{"compound": "Ba2HfZrS6", "space_group": "P21/c, #14", "method": "rSCAN", "remark": "doubtful: it includes the strain energy of another functional's geometry", "ΔH_mix relative to BaZrS3 (Pnma) and BaHfS3 (Pnma) [meV atom⁻¹]": -0.233}